## YScPd2Ga2 [P-3m1], (11-20) surface, 8.8 Å film
vdW-DF3-opt1 results
remark: doubtful: it includes the strain energy of another functional's geometry
surface energy: 1.69 J/m²

## Cs2MoO2S2 [C2/c, #15], (001)-oriented surface, 4.4 Å thick film
DFT-PBEsol results
surface energy: 0.12 J/m²

## lanthanum gold oxide LaAuO [R-3m, #166], (11-20)-oriented surface, 6.1 Å thick film
DFT-r2SCAN results
surface energy: 0.75 J/m²

## Sc4InC2S [P-6m2, #187], (11-20)-oriented surface, 5.0 Å thick film
PET-OMat-S (machine-learned potential) results
surface energy: 1.48 J/m²

## In5N4P [R3m, #160], (11-20)-oriented surface, 3.6 Å thick film
DFT-HSE06 results
remark: doubtful: it includes the strain energy of another functional's geometry
surface energy: 0.77 J/m²

## barium manganese iron arsenide BaMnFeAs2 [I-4m2, #119], (100)-oriented surface, 7.9 Å thick film
r2SCAN+rVV10 results
remark: doubtful: it includes the strain energy of another functional's geometry
surface energy: 0.98 J/m²

## ordered Mg0.2Zn0.8Zr [P4/mmm, #123], (101)-oriented surface, 13.0 Å thick film
DFT-r2SCAN results
surface energy: 1.78 J/m²

## Y2ScZr3N6 [C2/m], (010) surface, 14.7 Å film
DFT-HSE06 results
remark: doubtful: it includes the strain energy of another functional's geometry
surface energy: 2.51 J/m²